First-principles data

* Fe2PtNi (I4/mmm): BEEF-vdW net magnetization 1.64 μB/atom
* InRhF6 (R-3), Ni_Rh center, 1 out of 4: WC maximum spin magnetic moment on a single atom 1.885 μB
* Mg7ZnO8 (Cm), neutral O vacancy (site 2 of 8), 32-atom cell: HISS calculated widest gap in the density of states around E_F 3.348 eV, calculated ε(lowest unoccupied) − ε(highest occupied) 3.348 eV
* Au4Hf2ZrSn4 (I-42m), neutral Au_i center, 33-atom simulation cell, with respect to the elemental phases: r2SCAN+rVV10 energy of formation 0.52 eV
* NaLi2Lu3Rh3Sb3 (Imm2): WC (remark: doubtful: it includes the strain energy of another functional's geometry) enthalpy of mixing ΔH_mix from the F-43m end members LiLuRhSb and NaLuRhSb 4.751 meV/atom
* BaCaCdAs2(1 0 0) (Cmc2_1), 6.6 Å thick: HSE06 hybrid DFT electron affinity (EA) 3.04 eV
* NbRh5(1 0 0) (Cmmm), 3.8 Å thick: DFT-LDA (remark: doubtful: it includes the strain energy of another functional's geometry) surface energy σ 3.19 J m⁻²
* Rb2AuBr4 (P4/mmm): DFT (PBEsol) average DOS within approximately ±0.4 eV of the Fermi level 0.305 states/eV per atom, modulus of rigidity (Hill average) 6.24 GPa, isotropic Young's modulus in the Voigt–Reuss–Hill (VRH) scheme 15.79 GPa, elastic tensor component C11 18.94 GPa, elastic tensor component C12 8.03 GPa, elastic tensor component C13 7.06 GPa